AlPtAgTi (#119); SevenNet-0 (machine-learned potential) (remark: without LO-TO splitting); top zone-centre optical mode 225 cm⁻¹
Au3PS4 (I-42m); PBEsol (remark: without LO-TO splitting); top zone-centre optical mode 420 cm⁻¹